- UTeBr3 (P2/c): r2SCAN+rVV10 ⟨V_Bader⟩(U) 21.0 Å3, ⟨V_Bader⟩(Te) 41.9 Å3, ⟨V_Bader⟩(Br) 37.3 Å3
- TiReSi (P-62m): DFT (r2SCAN) ⟨V_Bader⟩(Ti) 9.3 Å3, ⟨V_Bader⟩(Re) 19.4 Å3, ⟨V_Bader⟩(Si) 14.0 Å3